DFT results

B on Ga's site next to interstitial Li in wurtzite GaN (P63mc) (charge +1, Cs symmetry) was studied in PBEsol at r²SCAN's lattice, where its length of the shortest Li–N bond at the defect center equals 1.873 Å and its length of the shortest B–N bond at the defect center equals 1.588 Å.